First-principles data

Q: What does DFT-r2SCAN give for Zr6RuCd2 intermetallic in P-62m?
A: The density of states within about 0.2 eV of the Fermi level is 1.096 states/eV per atom, the shear modulus (Hill average) is 33.06 GPa, the Young's modulus (Hill average) is 89.22 GPa, the elastic constant C11 is 145.1 GPa, the elastic constant C12 is 80.48 GPa and the elastic constant C13 is 76.43 GPa.

Q: What does DFT-PBEsol give for elemental sulfur in Pm-3m?
A: The density of states within about 0.2 eV of the Fermi level is 0.442 states/eV per atom.